Computed values

CaSb2SnO6 (space group R3) (+1.5% shear strain between [1-100] and [0001]) was studied in r2SCAN meta-GGA, where its min. optical phonon freq. at Γ (imag. as negative) equals 35.83 1/cm, its average high-frequency dielectric constant equals 3.765 and its n_avg (long-wavelength limit, mean over directions) equals 1.940.